First-principles data

C38H22 (P2_1/c), under 2 GPa pressure by SCC-DFTB+LJ (tight binding) -> theoretical VBM–CBM gap 1.7 eV
V2SnO6 (P-31m), non-spin-polarized by HSE -> theoretical VBM–CBM gap 0.0 eV